Simulation summary

crystal & space group & observed & functional & result \\
\hline
IrRuY2 & P4/mmm & - & r²SCAN & nearest neighbours (Y–Ir) 2.95 Å; nearest neighbours (Y–Ru) 2.95 Å \\
InPb2Na2Br7 & Imm2 & - & r²SCAN+rVV10 & field gradient Vzz (Na) -0.059 ×10²¹ V/m²; field gradient's asymmetry (Na) 0.56; quadrupole coupling size (Na) 0.148 MHz; highest NQR line (Na) 0.078 MHz; field gradient Vzz (Pb) -4.67 ×10²¹ V/m²; field gradient's asymmetry (Pb) 0.92 \\
Ga4SnSe7 & Pc & - & r²SCAN+rVV10 & mean Bader basin volume (Ga) 14.4 Å³; mean Bader basin volume (Sn) 32.1 Å³; mean Bader basin volume (Se) 32.4 Å³ \\
Zr3HfSe8 & R-3m & - & r²SCAN+rVV10 shifted to the HSE06 gap & refractive index at 589 nm (across c) 4.70; refractive index at 589 nm (along c) 3.52 \\
TiYbF6 & P-1 & - & r²SCAN+U & volume 16 Å³ per atom \\
InPtRhSc & I-4m2 & - & r²SCAN & shear modulus 73.6 GPa; Young's modulus 192 GPa; Poisson ratio 0.30; density 11.3 g/cm³; hydrostatic bulk modulus 164 GPa; universal anisotropy index 0.45 \\
Rh4Co3 & I4/mmm & - & r²SCAN & formation energy 0.0 eV per atom \\
GaIn5S6 & P21/m & - & r²SCAN + spin-orbit coupling & valence spin splitting 0.00 meV; valence spin splitting coefficient α 0.00 eV Å; conduction spin splitting 0.00 meV; conduction spin splitting coefficient α 0.00 eV Å \\
Zr5Co2Pt & I4/mcm & - & r²SCAN & electrons per atom (filled shells, Zr 4d) 3.1; band centre from the Fermi level (filled shells, Zr 4d) -2.03 eV; electrons per atom (filled shells, Co 3d) 7.9; band centre from the Fermi level (filled shells, Co 3d) -2.01 eV; electrons per atom (filled shells, Pt 5d) 8.8; band centre from the Fermi level (filled shells, Pt 5d) -4.11 eV \\
Ga2Ru & Fddd & - & r²SCAN + spin-orbit coupling & valence spin splitting 0.00 meV; valence spin splitting coefficient α 0.00 eV Å; conduction spin splitting 0.00 meV; conduction spin splitting coefficient α 0.00 eV Å \\
AuRuBaP & P4/nmm & - & r²SCAN & field gradient Vzz (Ba) -16.2 ×10²¹ V/m²; field gradient's asymmetry (Ba) 0.00; quadrupole coupling size (Ba) 92.6 MHz; highest NQR line (Ba) 46.3 MHz; field gradient Vzz (Ru) 7.42 ×10²¹ V/m²; field gradient's asymmetry (Ru) 0.00 \\
Au2Pt3 & R-3m & - & r²SCAN & elastic constant (C11) 316 GPa; elastic constant (C12) 189 GPa; elastic constant (C13) 173 GPa; elastic constant (C33) 289 GPa; elastic constant (C44) 26.2 GPa; elastic constant (C14) -12.6 GPa \\
Rb3ScSi2O7 & P63/mmc & - & r²SCAN & electrons per atom (filled shells, O 2p) 5.2; band centre from the valence band top (filled shells, O 2p) -2.21 eV \\
KNa2HfF8 & P2/m & - & r²SCAN & electron density of states mass 21 m_e; effective density of conduction states at 300 K 2.4e+21 per cm³; hole mass 32 m_e; hole density of states mass 23 m_e; effective density of valence states at 300 K 2.8e+21 per cm³; distance to the next valence band of its spin 0.00 eV \\
TlScSe2 & R-3m & - & r²SCAN+rVV10 & bulk modulus 51 GPa \\
In3Pd4Hf & I4/mmm & - & r²SCAN & bulk modulus 141 GPa \\
Al4GaCo5 & P4/mmm & - & r²SCAN & shear modulus 129 GPa; Young's modulus 311 GPa; Poisson ratio 0.21; density 6.85 g/cm³; hydrostatic bulk modulus 176 GPa; universal anisotropy index 0.22 \\
VTe4At & P-1 & - & r²SCAN+rVV10 & volume 33 Å³ per atom \\
Zn3Cu2Mg & P63/mmc & - & r²SCAN & nearest neighbours (Cu–Zn) 2.46 Å; nearest neighbours (Mg–Zn) 2.69 Å \\
CaSi & Pnma & - & r²SCAN & mean Bader charge (Ca) 1.33 e; mean Bader charge (Si) -1.33 e \\
Pb7Bi4Se13 & C2/m & band gap 0.29 eV (monoclinic) & HSE & calculated least direct gap 0.95 eV; calculated band gap with spin-orbit coupling 0.33 eV; calculated least direct gap with spin-orbit coupling 0.33 eV \\
Ca3V2O8 & C2/m & Ca3V2O8 (R3c): refractive index 1.89 (single crystal, about 2% Nd) & r²SCAN shifted to the HSE06 gap & refractive index at long wavelengths 1.98; electronic permittivity 3.90; refractive index at 589 nm 2.02; birefringence at long wavelengths 0.065; birefringence at 589 nm 0.069; Abbe number 30 \\
Na2Mg(SO3)2·2H2O & P-1 & - & r²SCAN+rVV10 & electron mass within layers 1.2 m_e; electron density of states mass 1.3 m_e; effective density of conduction states at 300 K 3.6e+19 per cm³; distance to the next conduction band 0.49 eV; hole mass 27 m_e; hole mass within layers 34 m_e \\
In2Pt9Pd & P4/mmm & - & r²SCAN & interband ε2 (0.5 eV) 136; interband ε2 (0.75 eV) 75; interband ε2 (1 eV) 50; interband ε2 (1.25 eV) 42; interband ε2 (1.5 eV) 32; interband ε2 (2 eV) 24 \\